First-principles data

With r2SCAN+rVV10 with HSE06 band edges, we obtain for Mg on Ga's site in InGaS3 [Cmc21] (in the growth that favours it most) (remark: further charges may be stable) a formation energy in the +3 charge state with the Fermi level at the valence band maximum of 0.48 eV, a formation energy in the +2 charge state with the Fermi level at the valence band maximum of 0.89 eV, a formation energy in the +1 charge state with the Fermi level at the valence band maximum of 1.20 eV, a formation energy in the 0 charge state with the Fermi level at the valence band maximum of 1.70 eV and a formation energy in the -1 charge state with the Fermi level at the valence band maximum of 2.31 eV.